- Ag2Te2S in C2/m, No. 12: PET-OMat-S (machine-learned potential) (remark: without LO-TO splitting) highest optical phonon frequency at Γ 294 cm⁻¹